Calculated properties

In the lab, Tl2Ba2CaCu2O8 (I4/mmm) shows a density of 7.46 g/cm³ (2212, theoretical density of ideal crystal). With r2SCAN meta-GGA, we obtain for Tl-2212 (Tl2212) a density ρ of 7.07 g/cc, a decomposition energy (negative if stable) of 29 meV/atom, an atomisation energy per atom of 4.40 eV/atom and a DOS at E_F of 0.08 per eV per atom.
Calculations on Al1 Ta3 [Pm-3n] with r2SCAN meta-GGA yield an average volume per atom of 17.4 Å^3/atom.
Calculations on Br3 Ca1 In1 [Cmcm] with G0W0 from r2SCAN yield a calculated electronic energy gap E_g in the G0W0 approximation of 4.94 eV.
With r2SCAN meta-GGA, we obtain for Fe3NiN [Pm-3m] a ΔE for the lowest-energy site swap of two unlike atoms of -0.08 eV.
With HSE06 hybrid DFT, we obtain for orthorhombic zirconium(IV) molybdate a calculated energy gap of 4.86 eV.
With r2SCAN meta-GGA, we obtain for Hf2 N3 Zr2 [C2/m] an elongation of the equilibrium crystal shape of 1.03, an ECS flatness of 1.033, an area fraction of the dominant facet family in the Wulff shape of 64 %, a Wulff-shape surface energy Σγ_hkl A_hkl/ΣA_hkl of 1.72 J m-2, a formation energy ΔE_f for a 5 nm crystallite of -1.491 eV/atom and a sphericity of the equilibrium crystal shape of 0.83.
With r2SCAN meta-GGA, we obtain for the (110) C2 Hf8 N3 surface [C2/m] an E_surf of 2.33 J m-2.
Calculations on the (001) As1 P1 Sn1 Zn1 surface [I212121] with the study of adsorption in HSE06 (starting from r2SCAN's structures) yield an energy of adsorption of CO from the Heyd–Scuseria–Ernzerhof (HSE06) functional of -0.20 eV.